compound; symmetry; case; functional; calculated band gap [eV]
HfZrNi4B4; Cmmm; +3.6% shear strain between [001] and [010]; DFT (r2SCAN); 0.00